Calculated properties

ZnPo (F-43m), neutral Po vacancy, 32-atom cell by HISS -> calculated largest E_g near the Fermi energy 1.199 eV, calculated highest occupied to lowest unoccupied eigenvalue gap 1.199 eV
BaLaAu₂Sn₂ (P3̄m1, No. 164) by vdW-DF-C09 -> density of states within about 0.2 eV of the Fermi energy 0.563 states/eV per atom
RhNiAl₂ (P4/mmm, No. 123), Ge replacing Al (site 1 of 2), 1 in every 12 substituted by PBEsol -> density of states within about 0.4 eV of the Fermi energy 0.494 states/eV per atom
SnGeSe4 (P-42c), neutral Se vacancy, 24-atom cell by vdW-DF-C09 -> calculated largest E_g near the Fermi energy 0.537 eV, calculated highest occupied to lowest unoccupied eigenvalue gap 0.537 eV
V3Ru2 (P4/mmm), (110) surface, 6.3 Å film by r2SCAN -> nearest-neighbor distance averaged over all atoms 2.526 Å, slab thickness d between the centres of the outermost atoms 4.380 Å, separation of the closest pair of atoms 2.467 Å
Ti₂WP₂ (P4/mbm, No. 127) by HSE06 -> formation energy per atom -0.96 eV atom⁻¹
K₂SrNiN₆O₁₂ (Fm3̄, No. 202), neutral antisite Sr on the K sublattice, supercell size: 44 atoms by PBEsol+U -> calculated largest E_g near the Fermi energy 1.397 eV, calculated highest occupied to lowest unoccupied eigenvalue gap 0.000 eV
Au₂Cu₂Sn₃Bi (P3m1, No. 156), (112̄0)-oriented surface, film 4.3 angstroms in thickness by LDA (remark: doubtful: it includes the strain energy of another functional's geometry) -> surface energy σ 0.94 J/m^2